Simulation summary

low-cristobalite SiO2(101) (single-silanol coverage: 4.9 nm⁻²), band of the bend of OH bonded to Si (mixed with the Si-O stretch of OH bonded to Si; motion of the slab's own bonds; the lower in wavenumber of 2 such; 4 modes per cell) at the reacting site after the step O-H* + HfCp2Cl2 → O-Hf(C5H5)2Cl* + HCl, in-plane cell area of 1.6 nm² by r2SCAN+rVV10 (remark: not checked against measurements; the product may have lower forms) -> integrated IR absorption intensity per cell, polarised along the surface normal 130 km/mol
gaseous Nb(O)H(OiPr)2, name: hydridodiisopropoxooxoniobium by ωB97X-D3(BJ) -> net Hirshfeld charge on the Nb atom 0.85 e, net Hirshfeld charge on the single-atom oxygen ligand of the central niobium -0.42 e, net Hirshfeld charge on the single-atom hydrogen ligand of the central niobium -0.17 e, Hirshfeld charge on each isopropoxo ligand -0.13 e
bare Cu(111), O atom (bonded to C and Sn, and to 2 Cu of the surface) of intact adsorbed Sn(OMe)4, coverage 1.14 per nm² by RPBE ΔSCF on r2SCAN+rVV10 geometries (remark: its lab check passed, but had no case like this; partly dissociated, with a bond stretched by over 18%) -> O 1s binding energy (referenced to the Fermi level, calibrated to one measured line) 530.62 eV
reaction Ti(N(CH3)2)2Cl2* → Ti(N(CH3)2)2Cl* + Cl* on Si-terminated C54-TiSi2(111) precovered with 8.8 Cl per nm², in-plane cell area 1.36 nm² by RPBE//rev-vdW-DF2 (remark: the barrier may be too high, as the path starts above the reactants' lowest state; the saddle has no imaginary mode on a rigid slab; the surface itself rearranges; counts from the reactant's rearranged layer; the top may be too high, as its layer is in a higher form than the reactant's; the search may have missed a lower arrangement of the layer; may include a further rebuilding of the surface) -> saddle-point energy with respect to the gaseous reactant 3.67 eV
amorphous In-Ga mixed oxide with a molar In-to-Ga ratio of 2:1, O atom (bonded to 1 In and 2 Ga; 2.68 Å from the defect) at an O vacancy (charge 0; the missing O was bonded to 1 In and 2 Ga; nearest metals Ga at 1.5 Å, In at 2.1 Å, Ga at 2.1 Å, In at 3.0 Å and In at 3.5 Å) by r2SCAN (remark: not checked against measurements; a learned potential made the glass; with the core hole its sign may differ) -> O 1s binding energy shift without final-state effects, relative to the O average in the defect-free film -0.56 eV, initial-state O 1s core-level shift (CLS) from the same atom's binding energy in the pristine structure 0.16 eV
cyclo[CH2CH2CH2CHCH] adsorbed on Ir(100) by rev-vdW-DF2 (remark: this method missed its lab check) -> adsorption energy E_ads (negative = bound) -1.85 eV, ΔE_form (ref. CH4(g) and H2(g)) 2.96 eV
β-Ga2O3 (C2/m), Li on Ga's site next to a vacancy of O, charge -1, spin 1/2, on the O site with 3 Ga at a mean 1.91 Å and the Ga site with 6 O at a mean 2.00 Å, about C1 symmetry, nucleus: O with 3 Ga at 1.85 to 1.94 Å, 1.85 Å from the atom with the most spin by HSE06 (remark: this charge is never the stable one) -> principal component of A(¹⁷O) with the smallest absolute value -35.6 MHz, ¹⁷O principal hyperfine coupling constant (middle by magnitude) -36.2 MHz, ¹⁷O principal hyperfine coupling constant (largest in magnitude) -66.0 MHz, core correction A1c to the ¹⁷O Fermi-contact hyperfine coupling 7.42 MHz
pristine hexagonal La2O3(0001), ligand transfer O* + Hacac → O-H* + acac*, which hands acac to a top La atom (originally bonded to 6 O), surface area of 1.20 nm² per cell by ωB97M-V//r2SCAN+rVV10 (remark: not checked against measurements) -> reaction barrier with respect to the adsorbed reactant 0.02 eV, saddle-point energy relative to the separated reactants -1.15 eV, reverse barrier 0.83 eV, effective barrier, defined as the largest rise from any state to a later state 0.02 eV
cubic BN (#216), V_B center, total spin moment of 3 μB in the 0 charge state and 2 μB in the -1 charge state by HISS (remark: such values missed their lab check) -> reorganisation energy λ for q = 0, starting at the q = -1 equilibrium geometry 0.59 eV, SHR in charge state 0, from the geometry of charge state -1 5.3, effective mode energy in charge state 0, one-dimensional 0/-1 configuration coordinate 100 meV, reorganisation energy λ for q = -1, starting at the q = 0 equilibrium geometry 0.62 eV, SHR in charge state -1, from the geometry of charge state 0 5.2, effective mode energy in charge state -1, one-dimensional 0/-1 configuration coordinate 111 meV
cubic Ru (#225), pure shear stress on the (001) plane in the [110] direction by r2SCAN (remark: past the first instability in r2SCAN) -> length of the most stretched Ru–Ru bond at 7% shear strain 2.753 Å, length of the most stretched Ru–Ru bond at 10.5% shear strain 2.799 Å, length of the most stretched Ru–Ru bond at 14% shear strain 2.848 Å, length of the most stretched Ru–Ru bond at 17.5% shear strain 2.899 Å, length of the most stretched Ru–Ru bond at 21% shear strain 2.954 Å, length of the most stretched Ru–Ru bond at 24.5% shear strain 3.010 Å
AlMe2(OiPr) adsorbed on hydroxylated bixbyite In2O3(111), with 3.4 bridging OH per nm², molecularly adsorbed at 0.56 per nm² by RPBE-D3//r2SCAN+rVV10 (remark: not checked against measurements; counts from the monomer, though the vapour can be largely dimers) -> adsorption energy (negative if bound) -2.38 eV
β-Si3N4(0001) surface terminated with 6.0 NH2 and 6.0 NH per nm², band of the Hf-N stretch of NH2 bonded to Hf (mixed with the motion of the slab's own bonds; one mode per cell) at the reacting site after the step N-H* + N-Hf(NH2)3* → (N)2Hf(NH2)2* + NH3 (earlier: HfCl4 binds at N-H and loses Cl as HCl, then NH3 replaces the grafted group's Cl with NH2, releasing HCl (three times)), in-plane cell area of 1.5 nm² by rev-vdW-DF2 (remark: such values missed their lab check in r2SCAN+rVV10; the product may have lower forms; less sure, as it couples to atoms that were held) -> harmonic wavenumber 565 cm-1
Ge-H oxidation of GeH(GeH3)2-H (Ge cluster model) by Cl2(aq), oxidation in a single elementary step, 1 molar etchant, 3 more waters included explicitly by r2SCAN-D4/SMD//B3LYP-D4 (remark: this method missed its lab check; rough, as its top isn't a saddle; ωB97M-V's barriers for Ge and SiGe are far above those from measured etch rates) -> largest free energy barrier at 25 °C measured from the reactants or any preceding minimum 33.0 kJ mol⁻¹, decadic logarithm of the Eyring–Polanyi rate per bond in s⁻¹ at 25 °C with etchant at 1 mol dm⁻³ 7.0
O vacancy with added H and F near the interface of monoclinic HfO2(001) on amorphous SiO2, distance to interface 1 = 0.7 Å, in m-HfO2 by HISS (remark: one site in one model; a metastable level in HSE06; the same calculation in HSE06 missed its lab check) -> (+2/+1) charge transition level above the VBM of monoclinic HfO2 5.86 eV, (+1/0) charge transition level above the VBM of monoclinic HfO2 2.77 eV
ZyALD (CpZr(NMe2)3) on clean W(110), molecularly adsorbed at 0.88 per nm² by r2SCAN+rVV10 (remark: partly dissociated, with a bond stretched by over 18%) -> largest change in d(C–C) from the free to the adsorbed molecule 0.130 Å
GaAs (F-43m) with F on 6.25% of the As sites (1.4×10²¹ cm⁻³), periodic array of neutral dopants, at the undoped r2SCAN lattice, site symmetry mm2 by r2SCAN (remark: the host is distorted throughout the cell) -> direction-averaged linear strain of the lattice at zero stress -0.579 %, solute lattice expansion coefficient (linear strain per solute number density) -4.21 Å3
the gas-phase dissociation SeCl(OtBu)⁺ → Se(OtBu)⁺ + Cl by ωB97M-V//ωB97X-D3(BJ) (remark: not checked against measurements; the ion is at best metastable) -> dissociation energy at 0 K 2.47 eV
amorphous In-Ga-Zn oxide (In:Ga:Zn = 2:1:2), In atom (bonded to 5 O at 2.12 to 2.25 Å), defect-free, quenched sample 5 by HSE06 on r2SCAN geometries (remark: such values missed their lab check, which had only other elements; a learned potential made the glass) -> QCC C_Q for In-115 -152 MHz
H-terminated Si(100)-(2×1) (one H per dimer atom), band of the skeletal bend at CH bonded to two C (the higher in wavenumber of 2 such; one mode per cell) at the reacting site after the step Si-H* + CoCp2 → Si-C5H5* + CoH(C5H5), in-plane cell area of 1.2 nm² by r2SCAN+rVV10 (remark: the product may have lower forms) -> relative weight of the specified vibration in the band 75 %
dissociation of adsorbed TaF5 into adsorbed TaF4 and F on the H-covered, Al-terminated Al3Ta(110) surface (17.2 H nm⁻²), in-plane cell area 1.4 nm² by rev-vdW-DF2 (remark: the surface itself rearranges; the search may have missed a lower arrangement of the layer; may include a further rebuilding of the surface) -> r(Ta···F) of the scissile bond in the transition structure 2.74 Å, modulus of the imaginary harmonic frequency of the transition structure on a rigid slab 28 cm-1, net Bader charge of the adsorbate at the transition state -0.42 e, ZPVE correction to the forward barrier height 0.00 eV
gaseous MoH2(O)Cl2 by ωB97X-D3(BJ) -> μ 0.70 D
isolated Ir_ad on Al(111) (biaxial tension, ε = 1.5%) by PBEsol (remark: not checked against measurements; the adatom is metastable, as it's lower once it enters or rearranges the surface; it's partly embedded in the top layer) -> activation energy for adatom hopping along the easiest direction 0.479 eV, Ea (exchange mechanism, adatom with surface atom) 0.010 eV
[Fe(C2H8N2)2(H2O)2]2+ in water, octahedral, quintet, ligand bound by 4 amine N; ligand, in any protonation state: ethylenediamine by ωB97M-V/SMD//B3LYP-D4 with 12 explicit outer waters -> combined IAO charge of all outer-sphere H2O molecules 0.22 e
monoclinic HfO2 (P21/c), Mg on Hf's site next to Si on Hf's site, charge -1, spin 1/2, about C1 symmetry, nucleus: Si with 5 O at 1.67 to 1.84 Å, part of the defect, 1.72 Å from the atom with the most spin by PBEsol on HSE06 geometries (remark: this charge is never the stable one) -> site spin magnetisation (Voronoi-cell integration) -0.001 electrons
polar orthorhombic (Pca21) HfO2 with La on 6.25% of the cation sites and compensating vacancies on 1.56% of the O sites, epitaxial constraint: polar phase (111), biaxial strain -2%, orientation of lowest energy for this phase, 1 SQS, Hf30La2O63 by LDA (remark: not checked against measurements) -> shortest lattice parameter of the pseudocubic cell 4.986 Å, second-longest pseudocubic lattice parameter 5.020 Å, longest pseudocubic lattice parameter 5.168 Å
amorphous In-Ga-Zn oxide (In:Ga:Zn = 1:3:2), O atom (bonded to 1 Ga and 3 Zn; 3.01 Å from the defect) at an O vacancy with one H 2.1 Å away (charge -1; as H on metal; the missing O was bonded to 1 In, 1 Ga and 1 Zn; the metals nearest to the vacant site are Zn at 1.5 Å, Ga at 1.6 Å, In at 2.4 Å, Ga at 3.1 Å and Zn at 3.3 Å) by r2SCAN (remark: not checked against measurements; a learned potential made the glass; the structure isn't a minimum in HSE06; metals trap two of the electrons, and in HSE06 such forms are almost never as stable as charge +1; without the cell's charged background, about 0.2 eV higher per unit of positive charge; with the core hole its sign may differ) -> O 1s binding energy shift without final-state effects, relative to the O average in the defect-free film 0.00 eV, initial-state O 1s core-level shift (CLS) from the same atom's binding energy in the pristine structure -0.14 eV
tetragonal NbP (#109), freestanding (112) thin film (t = 1.09 nm), [11-1] transport at 300 K, asymmetrically terminated film of 10 atomic planes, Nb-terminated top side decorated with ordered F adatoms at an areal density of 3.4 nm⁻² by PBEsol + non-self-consistent spin-orbit coupling on rescaled r2SCAN geometries (remark: not checked against measurements; functionals differ widely on its moments) -> conductance per unit width in the ballistic limit 2.67 G₀/nm, ballistic conductance per unit cross-sectional area 0.191 ×10¹⁵ S/m², area-normalized ballistic conductance relative to bulk 5.41, σ/σ_bulk (same constant τ) 3.33, ballistic conductance normalised by that of the bare film for the same transport direction 1.15
amorphous CaMgSi2O6, one He atom, at one cell's bottleneck, in a ring of 3 Ca, 1 Mg, 2 Si and 6 O atoms, centred 1.56 Å from the nearest atom of the undisturbed glass, closest contact He to O 2.15 Å by r2SCAN+rVV10 (remark: a learned potential made the glass; bonds of the glass change) -> distance covered in the barrier-crossing hop 5.6 Å, maximum net displacement of a glass atom in the jump over the barrier 0.3 Å, diffusion barrier of that individual hop from its less stable site, with coarser settings 0.29 eV, saddle-point energy of that single hop relative to its lower-energy endpoint (lower-precision settings) 0.92 eV
fluorine substituting for oxygen in amorphous gallium zinc oxide with Ga:Zn = 1:5, at an O site with original bond lengths of 1.80 and 1.82 Å (Ga–O) and 1.96 Å (Zn–O) by HSE06 (relaxed in HSE06) (remark: a learned potential made the glass; not checked against measurements; one site in one model; one of its charges may have a lower form; the ion has left its site, so it's more like an interstitial near a neutral vacancy; includes a lasting rearrangement of the glass) -> (1+/1−) thermodynamic transition level below the conduction band edge -0.62 eV
amorphous indium gallium zinc oxide with an atomic ratio of In:Ga:Zn = 10:1:1, O atom (bonded to 2 In and 1 Ga; 2.93 Å from the defect) at an O vacancy holding one H (charge +1; as H on metal; the missing O was bonded to 2 In and 1 Ga; nearest metals In at 1.8 Å, In at 2.2 Å, Ga at 2.8 Å, In at 3.2 Å and In at 3.6 Å) by r2SCAN (remark: not checked against measurements; a learned potential made the glass; without the cell's charged background, about 0.2 eV higher per unit of positive charge; with the core hole its sign may differ) -> O 1s binding energy shift without final-state effects, relative to the O average in the defect-free film -0.02 eV, initial-state O 1s core-level shift (CLS) from the same atom's binding energy in the pristine structure -0.07 eV
S vacancy decorated with 2 F atoms in the interfacial region of amorphous HfO2 on monolayer WS2, d = 1.5 Å from interface 1 into ML WS2 by HSE06+D3(BJ) (remark: one site in one model) -> net magnetic moment (spin only) in charge state +2 0.00 μB
amorphous As2Se3, reaction As-Se + HF → As-F + H-Se of one molecule with one As-Se bond, at one 2.49 Å bond picked for a low transition state, with the attacked As bonded to 3 Se, and the leaving Se to 2 As at an angle of 90° to the bond by r2SCAN on r2SCAN+rVV10 geometries (remark: barely checked against measurements; a learned potential made the glass; probably about 0.2 eV too low, to judge by coupled cluster on molecules) -> reaction barrier measured from the free molecule and the empty glass 0.63 eV, Ea (from the molecule's lowest state next to the bond) 0.82 eV